DFT results

CsGa3 (space group I-4m2); r²SCAN shifted to the HSE06 gap; calculated blueshift of the absorption onset from the bandgap 0.26 eV; direct absorption onset at α = 10 μm⁻¹ 0.92 eV; direct optical absorption coefficient α at λ = 589 nm 55 per μm; ideal PCE at 0.5 μm absorber thickness (direct transitions only) 11.3 %
Ba2TaO3N (space group Cmcm); r²SCAN shifted to the HSE06 gap; calculated blueshift of the absorption onset from the bandgap 0.00 eV; direct absorption onset at α = 10 μm⁻¹ 4.06 eV; ideal PCE at 0.5 μm absorber thickness (direct transitions only) 22.8 %
Hg2NiTeO6 (space group R-3); r²SCAN+U shifted to the HSE06 gap; calculated blueshift of the absorption onset from the bandgap 1.09 eV; direct absorption onset at α = 10 μm⁻¹ 3.45 eV; direct optical absorption coefficient α at λ = 589 nm 0.071 per μm; ideal PCE at 0.5 μm absorber thickness (direct transitions only) 6.1 %
Sm3InS6 (space group Pnnm); r²SCAN shifted to the HSE06 gap (remark: 4f levels left out); calculated blueshift of the absorption onset from the bandgap 0.58 eV; direct absorption onset at α = 10 μm⁻¹ 3.31 eV; direct optical absorption coefficient α at λ = 589 nm 0.39 per μm; ideal PCE at 0.5 μm absorber thickness (direct transitions only) 14.3 %
Fr2HgPo2 (space group C2/m); r²SCAN shifted to the HSE06 gap with spin–orbit coupling; calculated blueshift of the absorption onset from the bandgap 0.42 eV; direct absorption onset at α = 10 μm⁻¹ 2.16 eV; direct optical absorption coefficient α at λ = 589 nm 6.9 per μm; ideal PCE at 0.5 μm absorber thickness (direct transitions only) 20.4 %
Cs2Se5 (space group P212121); r²SCAN+rVV10 shifted to the HSE06 gap; calculated blueshift of the absorption onset from the bandgap 0.06 eV; direct absorption onset at α = 10 μm⁻¹ 2.15 eV; direct optical absorption coefficient α at λ = 589 nm 9.4 per μm; ideal PCE at 0.5 μm absorber thickness (direct transitions only) 26.4 %
Tl4Pm3ErS8 (space group R-3m); r²SCAN+rVV10 shifted to the HSE06 gap (remark: 4f levels left out); calculated blueshift of the absorption onset from the bandgap 0.94 eV; direct absorption onset at α = 10 μm⁻¹ 3.76 eV; direct optical absorption coefficient α at λ = 589 nm 0.00 per μm; ideal PCE at 0.5 μm absorber thickness (direct transitions only) 3.4 %
Bi2SnSe4 (space group Cmcm); r²SCAN+rVV10 shifted to the HSE06 gap; calculated blueshift of the absorption onset from the bandgap 0.46 eV; direct absorption onset at α = 10 μm⁻¹ 1.63 eV; direct optical absorption coefficient α at λ = 589 nm 52 per μm; ideal PCE at 0.5 μm absorber thickness (direct transitions only) 20.1 %
Al2AmSi2O8 (space group P-3c1); r²SCAN shifted to the HSE06 gap; calculated blueshift of the absorption onset from the bandgap 1.74 eV; direct absorption onset at α = 10 μm⁻¹ 4.22 eV; direct optical absorption coefficient α at λ = 589 nm 0.066 per μm; ideal PCE at 0.5 μm absorber thickness (direct transitions only) 2.4 %
Rh2S2IBr (space group Cm); r²SCAN+rVV10 shifted to the HSE06 gap; calculated blueshift of the absorption onset from the bandgap 0.21 eV; direct absorption onset at α = 10 μm⁻¹ 2.16 eV; direct optical absorption coefficient α at λ = 589 nm 7.7 per μm; ideal PCE at 0.5 μm absorber thickness (direct transitions only) 25.3 %
MgNiCrO(PO4)2 (space group Pnma); r²SCAN+U shifted to the HSE06 gap; calculated blueshift of the absorption onset from the bandgap 0.26 eV; direct absorption onset at α = 10 μm⁻¹ 3.05 eV; direct optical absorption coefficient α at λ = 589 nm 0.00 per μm; ideal PCE at 0.5 μm absorber thickness (direct transitions only) 8.0 %
aleksite (PbBi2Te2S2); r²SCAN+rVV10 shifted to the HSE06 gap; calculated blueshift of the absorption onset from the bandgap 0.48 eV; direct absorption onset at α = 10 μm⁻¹ 1.82 eV; direct optical absorption coefficient α at λ = 589 nm 22 per μm; ideal PCE at 0.5 μm absorber thickness (direct transitions only) 19.8 %
Ca2BiCrO6 (space group P21/m); r²SCAN+U shifted to the HSE06 gap; calculated blueshift of the absorption onset from the bandgap 0.27 eV; direct absorption onset at α = 10 μm⁻¹ 3.01 eV; direct optical absorption coefficient α at λ = 589 nm 0.65 per μm; ideal PCE at 0.5 μm absorber thickness (direct transitions only) 17.9 %
Cs3Pb2SnCl9 (space group P-3m1); r²SCAN+rVV10 shifted to the HSE06 gap; calculated blueshift of the absorption onset from the bandgap 0.02 eV; direct absorption onset at α = 10 μm⁻¹ 2.98 eV; direct optical absorption coefficient α at λ = 589 nm 0.82 per μm; ideal PCE at 0.5 μm absorber thickness (direct transitions only) 19.8 %
Cs6Fe3Br14 (space group P1); r²SCAN+U+rVV10 shifted to the HSE06 gap; calculated blueshift of the absorption onset from the bandgap 0.95 eV; direct absorption onset at α = 10 μm⁻¹ 2.98 eV; direct optical absorption coefficient α at λ = 589 nm 0.81 per μm; ideal PCE at 0.5 μm absorber thickness (direct transitions only) 10.0 %
W2MoTe2Se4 (space group P3m1); r²SCAN+rVV10 shifted to the HSE06 gap; calculated blueshift of the absorption onset from the bandgap 0.68 eV; direct absorption onset at α = 10 μm⁻¹ 1.80 eV; direct optical absorption coefficient α at λ = 589 nm 17 per μm; ideal PCE at 0.5 μm absorber thickness (direct transitions only) 14.6 %
K3CePu2O9 (space group Cm); r²SCAN shifted to the HSE06 gap; calculated blueshift of the absorption onset from the bandgap 0.01 eV; direct absorption onset at α = 10 μm⁻¹ 2.18 eV; direct optical absorption coefficient α at λ = 589 nm 0.00 per μm; ideal PCE at 0.5 μm absorber thickness (direct transitions only) 19.2 %
Li2DySbS4 (space group P2/m); r²SCAN shifted to the HSE06 gap (remark: 4f levels left out); calculated blueshift of the absorption onset from the bandgap 0.49 eV; direct absorption onset at α = 10 μm⁻¹ 3.15 eV; direct optical absorption coefficient α at λ = 589 nm 0.00 per μm; ideal PCE at 0.5 μm absorber thickness (direct transitions only) 9.5 %
Na2BaAs4 (space group C2/c); r²SCAN+rVV10 shifted to the HSE06 gap; calculated blueshift of the absorption onset from the bandgap 0.64 eV; direct absorption onset at α = 10 μm⁻¹ 1.30 eV; direct optical absorption coefficient α at λ = 589 nm 26 per μm; ideal PCE at 0.5 μm absorber thickness (direct transitions only) 11.1 %
Pa2H4Te3 (space group C2/m); r²SCAN shifted to the HSE06 gap; calculated blueshift of the absorption onset from the bandgap 0.22 eV; direct absorption onset at α = 10 μm⁻¹ 1.49 eV; direct optical absorption coefficient α at λ = 589 nm 41 per μm; ideal PCE at 0.5 μm absorber thickness (direct transitions only) 25.9 %
SrAgNiF6 (space group P21/c); r²SCAN+U shifted to the HSE06 gap; calculated blueshift of the absorption onset from the bandgap 0.09 eV; direct absorption onset at α = 10 μm⁻¹ 2.08 eV; direct optical absorption coefficient α at λ = 589 nm 12 per μm; ideal PCE at 0.5 μm absorber thickness (direct transitions only) 24.9 %
Cu2MgCr4S8 (space group R-3m); r²SCAN shifted to the HSE06 gap; calculated blueshift of the absorption onset from the bandgap 0.69 eV; direct absorption onset at α = 10 μm⁻¹ 2.21 eV; direct optical absorption coefficient α at λ = 589 nm 6.4 per μm; ideal PCE at 0.5 μm absorber thickness (direct transitions only) 14.3 %
RbTiSeS2 (space group P-1); r²SCAN+rVV10 shifted to the HSE06 gap; calculated blueshift of the absorption onset from the bandgap 0.37 eV; direct absorption onset at α = 10 μm⁻¹ 2.28 eV; direct optical absorption coefficient α at λ = 589 nm 6.2 per μm; ideal PCE at 0.5 μm absorber thickness (direct transitions only) 22.0 %
Ca2ZrVO6 (space group P21/c); r²SCAN+U shifted to the HSE06 gap; calculated blueshift of the absorption onset from the bandgap 0.26 eV; direct absorption onset at α = 10 μm⁻¹ 2.88 eV; direct optical absorption coefficient α at λ = 589 nm 0.00 per μm; ideal PCE at 0.5 μm absorber thickness (direct transitions only) 6.6 %